[r2SCAN+rVV10] a-Si₄O₅N₂, reaction Si-N + H2 → Si-H + H-N of one molecule with one Si-N bond, a single 1.74 Å bond taken as typical, Si under attack has 2 Si–O and 2 Si–N bonds, leaving N bridges 3 Si with angles of 115° and 126° to the attacked bond (remark: barely checked against measurements; a learned potential made the glass; probably about 0.2 eV too low, to judge by coupled cluster on molecules; the highest of 3 saddles): E_TS (vs. free gas + empty glass) = 2.74 eV, reaction barrier measured from the molecule's most stable state beside the bond = 2.72 eV
[rev-vdW-DF2//r2SCAN+rVV10] α-cristobalite SiO2(101) with 4.9 single silanols per nm², reaction O-AlMe2* + O3 → O-AlMe(OOOMe)* (oxidant's insertion; following O-H* + AlMe3 → O-AlMe2* + CH4; the grafted Al is bonded to one O and one OH of the surface), 1.63 nm² cell (remark: not checked against measurements; a barrierless path may exist; a lower path may exist; one determinant describes ozone poorly): transition-state energy relative to the separated reactants = -0.59 eV, backward reaction barrier = 2.41 eV
[r2SCAN+rVV10] a-SiC:H with 42 at.% H (modeled as Si₄₀C₄₄H₆₀), reaction Si-C + HCl → Si-Cl + H-C of one molecule with one Si-C bond, at a representative 1.92 Å Si–C bond, with the attacked Si coordinated by 4 C, and the leaving C by 2 H and 2 Si at 103°, 109° and 120° to that bond (remark: barely checked against measurements; the glass is a bond-switching model; probably about 0.2 eV too low, to judge by coupled cluster on molecules): E_TS (vs. free gas + empty glass) = 2.81 eV, reaction barrier measured from the molecule's most stable state beside the bond = 0.43 eV